{"compound": "reaction chd* → cyclo[CH2CHCHCHCHCH]* + H* on Ru(0001) precovered with 1.9 (Cp) per nm²", "system": "1.59 nm² cell, chd: 1,3-cyclohexadiene", "method": "optB88-vdW//rev-vdW-DF2", "remark": "the same calculation in rev-vdW-DF2 missed its lab check on clean surfaces' barriers; the clean surface's cell may differ in width", "transition-state destabilisation relative to the clean surface, both energies referenced to the gas (positive = less stable) [eV]": 0.47}
{"compound": "reaction Rh(acac)(cod)* → Rh(cyclo[CCH2CH2CHCHCH2CH2CH])(acac)* + H* on Rh(211) precovered with 5.6 CH3 per nm²", "system": "1.78 nm² cell, acac: acetylacetonate, cod: 1,5-cyclooctadiene", "method": "RPBE//rev-vdW-DF2", "remark": "the clean surface was searched harder than the layer; it binds differently on the clean surface", "transition-state destabilisation relative to the clean surface, both energies referenced to the gas (positive = less stable) [eV]": 3.69}